Computed values

compound, system, method, remark, kinematic minimum of the He ion energy for producing the threshold recoil [eV], kinematic minimum of the Ne ion energy for producing the threshold recoil [eV], kinematic minimum of the Ar ion energy for producing the threshold recoil [eV], kinematic minimum of the Kr ion energy for producing the threshold recoil [eV], kinematic minimum of the Xe ion energy for producing the threshold recoil [eV], incident e⁻ energy at the onset of ejection by direct momentum transfer [keV]
initially clean Mo(100) surface with Cl at a coverage of 20.2 × 10¹⁴ cm⁻², "recoil ejection of Cl from the surface, T = 0 K, cell area A = 0.79 nm², outward recoil ⊥ surface, Cl bound to 1 surface Mo, height −2.27 Å relative to the topmost atom", r2SCAN molecular dynamics, "this method missed its lab check on differences between elements' cohesive energies; it probably has to squeeze past another atom; from the kinematics of one elastic head-on hit from behind, so not a sputtering threshold", 14.5, 5.73, 5.31, 6.34, 7.91, 79.4
initially clean Cu(111) surface with O at a coverage of 13.7 × 10¹⁴ cm⁻², "recoil ejection of Cu from the surface, kick along the outward normal to Cu, 4 Cu-Cu and 2 Cu-O bonds to the surface, 0.93 Å below the highest atom, 0.66 nm² cell at 0 K", r2SCAN molecular dynamics, "this method missed its lab check on differences between elements' cohesive energies; it probably has to squeeze past another atom; from the kinematics of one elastic head-on hit from behind, so not a sputtering threshold", 34.8, 10.6, 8.19, 7.92, 8.83, 190